Computed values

[HSE06-D3(BJ)//r2SCAN+rVV10 with a CCSD(T) cluster correction] Si(100)-(2×1), with one I on each dimer atom, etch step (*Si)2(*SiI)SiI + HF(g) → (*Si)2(*SiI)SiF + HI(g) (HF replacing I), 1.18 nm² cell (remark: not checked against measurements; includes the strain of a crowded layer): energy of adsorption before reaction (negative = favourable) = -0.18 eV, ΔE (separated reactants → separated products) = -0.15 eV, final-state energy relative to the separated reactants (products still adsorbed) = -0.51 eV, desorption energy of the gas-phase product = 0.36 eV
[DD-r2SCAN] rhombohedral LaAlO3, Cu atom occupying an Al lattice site, spin magnetic moments of 1 and 2 μB in charge states +1 and 0, respectively: total mass-weighted distortion ΔQ (+1/0) = 1.53 amu^½ Å, largest atom displacement on changing charge state, +1/0 = 0.08 Å
[optB88-vdW//rev-vdW-DF2] the reaction SiF(CH3)3* → SiF(CH3)2* + CH3* on Pt(111) (remark: the same calculation in rev-vdW-DF2 missed its lab check): activation barrier relative to the adsorbed reactant = 1.06 eV, TS energy vs. gas-phase reactant = 0.48 eV
[r2SCAN on HSE06 geometries] 4H-SiC, complex formed by a Be atom occupying a Si lattice site and a vanadium atom occupying a Si lattice site, 4H polytype, charge -2, spin 1/2, on the hexagonal site of Si and the quasi-cubic site of Si, about Cs symmetry, nucleus: V with 4 C at 1.85 to 2.09 Å, part of the defect and with the most spin (remark: not checked against measurements): quadrupole coupling constant e²qQ/h for ⁵¹V = -5.04 MHz
[DFT-r2SCAN] amorphous In-Ga oxide (In:Ga = 2:1), In atom (bonded to 5 O; to 6 O without the defect; 3.40 Å from the defect) at an O vacancy with one H 2.6 Å away (charge -1; as H on metal; the missing O was bonded to 2 In and 1 Ga; the metals nearest to the vacant site are In at 1.4 Å, In at 1.9 Å, Ga at 2.2 Å, In at 3.4 Å and In at 3.4 Å) (remark: such values missed their lab check, which had only other elements; a learned potential made the glass; metals trap two of the electrons, and in HSE06 such forms are almost never as stable as charge +1): nuclear quadrupole interaction constant C_Q(¹¹⁵In) = -262 MHz, quadrupole asymmetry parameter η = 0.53
[transition-state theory with Eckart tunneling on CCSD(T)//ωB97X-D3(BJ)] the gas-phase abstraction RhH(CO)4 + Cl → Rh(CO)4 + HCl (remark: not checked against measurements; in ωB97M-V at 300 °C it's limited by collisions, so only an upper bound; overstated, as the saddle lies below the reactants; its basis overbinds saddles with such heavy atoms, so the barrier is probably too low): log₁₀ of the rate coefficient in cm³ molecule⁻¹ s⁻¹ at 100 °C in the high-pressure limit = -9.4, log₁₀ of the rate coefficient in cm³ molecule⁻¹ s⁻¹ at 200 °C in the high-pressure limit = -9.3, log₁₀ of the rate coefficient in cm³ molecule⁻¹ s⁻¹ at 300 °C in the high-pressure limit = -9.3, log₁₀ of the rate coefficient in cm³ molecule⁻¹ s⁻¹ at 400 °C in the high-pressure limit = -9.3
[r2SCAN with semicore states] amorphous indium gallium zinc oxide with an atomic ratio of In:Ga:Zn = 1:4:1, Ga atom (bonded to 4 O at 1.80 to 1.93 Å), defect-free quenched configuration #7 (remark: such values missed their lab check; a learned potential made the glass): ⁷¹Ga quadrupole coupling constant (C_Q) = -33.1 MHz
[PBEsol at r2SCAN's lattice] wurtzite AlN [P63mc], complex formed by a Si atom occupying an Al lattice site and a Ti atom occupying an Al lattice site, charge state -1, C1 symmetry: length of the shortest Si–N bond at the defect center = 1.692 Å